DFT results

* antiferrodistortive SrTiO3, Sr vacancy next to the H interstitial, charge state -1: r²SCAN q_Bader(O) for one atom 1.7 Å from the defect center -1.36 e, ⟨q_Bader⟩ over 4 O atoms at 2.7 Å from the defect centre -1.27 e, q_Bader(O) for one atom 2.8 Å from the defect center -1.26 e, q_Bader(O) for one atom 2.9 Å from the defect center -1.27 e, ⟨q_Bader⟩ over 2 Ti atoms at 3.0 Å from the defect centre 2.28 e, ⟨q_Bader⟩ over 4 O atoms at 3.2 Å from the defect centre -1.26 e
* F2 on a single free h-BN sheet, adsorbed without dissociation, 0.74/nm²: RPBE-D3//r2SCAN+rVV10 (remark: not checked against measurements; at best metastable, as a reacted form is lower in r2SCAN+rVV10) electronic adsorption energy ΔE_ads, exothermic negative -0.26 eV
* Cl on O's site in amorphous Ga2O3, at an O site originally bonded to Ga at 1.81 Å, Ga at 1.89 Å, Ga at 1.90 Å: r²SCAN (remark: a learned potential made the glass; not checked against measurements; one site in one model) V_O filling energy per ½Cl2 (charge 0 vacant, +1 occupied, ε_F at the CBM, negative if energy is released) -0.62 eV, V_O filling energy per ½Cl2 (charge +2 vacant, +1 occupied, ε_F at the CBM, negative if energy is released) -3.12 eV
* the gas-phase dissociative ionization e⁻ + SiCl3(OSiH3) → SiCl2(OSiH3) + Cl⁺ + 2 e⁻: PBE0-D3(BJ)//ωB97X-D3(BJ) (remark: not checked against measurements) thermochemical threshold at 0 K 17.67 eV
* gaseous Hf(NCO)⁻, triplet, anion of: (isocyanato)hafnium: ωB97M-V//ωB97X-D3(BJ) (remark: the singlet is spin-contaminated, so the true gap is probably about twice this) S–T gap E_singlet − E_triplet (without ZPVE) 0.24 eV
* amorphous SiO2 with 4.1 OH per nm², Mo(CO)6 adsorbed on a full inhibitor layer of benzotriazole (bound by benzotriazole + OH* → C6H4N3* + H2O; 2.1 per nm²), less one molecule per cell,, 1.45 nm² cell: transition-state theory on r2SCAN+rVV10 (remark: not checked against measurements; one patch of a glass that a learned potential made; the reference layer relaxed to a lower form; the slab has a lower form; with estimated vibrations) activation energy of non-dissociative desorption at 250 °C (Arrhenius) 0.47 eV, log10 of the frequency factor for molecular desorption in s⁻¹ at 250 °C 16.4, log10[k_des,mol (s⁻¹)] at 150 °C 10.8, log10[k_des,mol (s⁻¹)] at 250 °C 11.9, log10[k_des,mol (s⁻¹)] at 350 °C 12.6
* one ruthenium atom incorporated on the cobalt sublattice of CoAl at 0.2 Å below the Al/Co-terminated (110) face: rev-vdW-DF2 (remark: this method missed its lab check on pure metals; run without spin, though it may be magnetic) Ru_Co defect formation energy (μ_Ru from solid Ru, μ_Co from ferromagnetic bulk Co) -0.05 eV, segregation energy E_seg with respect to the same type of site at a depth of 4.1 Å (negative if this site is favoured) 0.01 eV
* Si-terminated CoSi2(111) surface with one Si atom at 4.5 Å depth replaced by Zr: RPBE on rescaled rev-vdW-DF2 geometries (remark: the same calculation in rev-vdW-DF2 missed its lab check on pure metals; the thin clean slab is slightly more stable with its upper planes slid) formation energy of substitutional Zr on the Si site (referenced to the elemental solids) 0.47 eV, segregation energy E_seg with respect to the same type of site at a depth of 6.1 Å (negative if this site is favoured) -0.03 eV